Calculated properties

compound  symmetry  functional  result
Pd<sub>8</sub>PtAu<sub>3</sub>  P-1, triclinic  DFT-r2SCAN  electrons per atom (filled shells, Pd 4d) 9.3; band centre from the Fermi level (filled shells, Pd 4d) -2.29 eV; electrons per atom (filled shells, Pt 5d) 9.0; band centre from the Fermi level (filled shells, Pt 5d) -2.79 eV; electrons per atom (filled shells, Au 5d) 9.7; band centre from the Fermi level (filled shells, Au 5d) -4.02 eV
Ti6IrAu  Pm-3  DFT-r2SCAN  log moment slope with log volume 1.68; hydrostatic bulk modulus 160 GPa
La<sub>3</sub>Ga<sub>2</sub>AlO<sub>9</sub>  P-3m1, trigonal  DFT-r2SCAN  volume 11.4 Å³ per atom
Rb<sub>2</sub>CuF<sub>5</sub>  P4/mmm, tetragonal  DFT-r2SCAN  quadrupole coupling size (Cu) 45.5 MHz; highest NQR line (Cu) 22.8 MHz